optB88-vdW//r²SCAN+rVV10 gives tricarbonyl(trimethylenemethane)ruthenium adsorbed on amorphous SiO2 with 4.1 OH per nm² (1.45 nm² cell) (remark: not checked against measurements; one patch of a glass that a learned potential made; the reference surface relaxed to a lower form; the slab has a lower form) a molecular adsorption energy (negative if bound) of -1.06 eV.
r²SCAN+rVV10 predicts that bis(ethylcyclopentadienyl)ruthenium adsorbed on a full inhibitor layer of aniline (bound by aniline → C6H6N* + ½ H2; 1.9 per nm²) on bare Ru(0001) (1.57 nm² cell) (remark: not checked against measurements) has a molecular adsorption energy (negative if bound) of -1.04 eV.
rev-vdW-DF2//r²SCAN+rVV10 predicts that MoCl5 adsorbed on a full inhibitor layer of (dimethylamino)trimethylsilane (bound by SiMe3(NMe2) → SiC5H14N* + ½ H2; 2.0 per nm²), less one molecule per cell, on clean tungsten (110) surface (1.48 nm² cell) (remark: not checked against measurements) has a molecular adsorption energy (negative if bound) of -6.79 eV.
optB88-vdW//r²SCAN+rVV10 predicts that Mo(CO)6 adsorbed on a full inhibitor layer of butylamine (bound by BuNH2 → C4H11N*; 1.7 per nm²) on a-Si3N4 with 4.3 NH2/nm² and 4.3 NH/nm² (1.16 nm² cell) (remark: not checked against measurements; one patch of a glass that a learned potential made; the slab has a lower form) has a molecular adsorption energy (negative if bound) of -0.78 eV.